We ran HSE06 on an O vacancy with added 2 H near the interface of amorphous Al2O3 on amorphous SiO2 (5.2 Å into the amorphous Al2O3 from interface 1) (remark: one site in one model; a metastable level; the glass itself may hold the carrier; the passivant doesn't stay bonded at the defect; includes a wider rearrangement of the stack; an unsure charge correction; this method missed its lab check) and found that its transition level above valence band of amorphous Al2O3 (+3/+2) is 0.53 eV.